r²SCAN run on orthorhombic Ca3Au2Ga9 (Immm, No. 71) finished: resistivity times mean free path along worst axis = 34.5 ×10⁻¹⁶ Ω m²
r²SCAN run on SrPd11Si (C2/m) finished: resistivity times mean free path along worst axis = 18.8 ×10⁻¹⁶ Ω m²
r²SCAN+rVV10 run on rhombohedral La4ScTe5 (R-3m, No. 166) finished: resistivity times mean free path along worst axis = 17.1 ×10⁻¹⁶ Ω m²
r²SCAN run on orthorhombic ScMg5In6 (Immm, No. 71) finished: resistivity times mean free path along worst axis = 13.7 ×10⁻¹⁶ Ω m²
r²SCAN run on tetragonal PdAu5Bi4 (I4, No. 79) finished: resistivity times mean free path along worst axis = 17.6 ×10⁻¹⁶ Ω m²
r²SCAN run on rhombohedral Nb2Fe3Zn (R-3m, No. 166) finished: resistivity times mean free path along worst axis = 24.7 ×10⁻¹⁶ Ω m²
r²SCAN run on BaCaZn10 (Pmmm) finished: resistivity times mean free path along worst axis = 21.8 ×10⁻¹⁶ Ω m²
r²SCAN run on monoclinic Cr3RhAs4 (P2/m, No. 10) finished: resistivity times mean free path along worst axis = 23.0 ×10⁻¹⁶ Ω m², spin polarisation of current = 4 %
r²SCAN run on tetragonal HgIn8 (I4/mmm, No. 139) finished: resistivity times mean free path along worst axis = 8.85 ×10⁻¹⁶ Ω m²
r²SCAN run on orthorhombic HfRhIrCu (Pmmm, No. 47) finished: resistivity times mean free path along worst axis = 18.5 ×10⁻¹⁶ Ω m²
r²SCAN+rVV10 run on tetragonal SrRhBi2 (P4/nmm, No. 129) finished: resistivity times mean free path along worst axis = 148 ×10⁻¹⁶ Ω m², spin polarisation of current = 0.0 %
r²SCAN+rVV10 run on tetragonal SrCrC (P4/nmm, No. 129) finished: resistivity times mean free path along worst axis = 233 ×10⁻¹⁶ Ω m²